| Crystal | Symmetry | Theory | Calculated lowest direct bandgap [eV] |
|---|---|---|---|
| Na3NbO4 (sodium orthoniobate) | C2/c | HSE | 5.71 |